r2SCAN with HSE06 band edges gives Nb on W's site in In6WO12 (space group R-3) a (+/−) transition level above the valence band of 1.10 eV and a (+/−) transition level below the conduction band of 2.59 eV.

r2SCAN+rVV10 predicts that the (11-2) surface of Ba3Zn2As4 (space group C2/m) (ending in Zn over As) has a directionally averaged tensile surface stress of 0.5 N/m.

r2SCAN with HSE06 band edges gives chalcopyrite AgGaS2 (space group I-42d) a p-type Fermi-level pinning energy relative to the valence band maximum of -0.15 eV and an n-type doping limit below the CBM of 0.61 eV.

r2SCAN with HSE06 band edges gives the point defect C_{N} in N3 Sr2 Ta1 (space group C2/c) (4e Wyckoff site, (x, y, z) = (0, 0.58, 0.25)) (remark: further charges may be stable) an emission linewidth at 300 K for electron capture by the 0 charge state of 0.40 eV.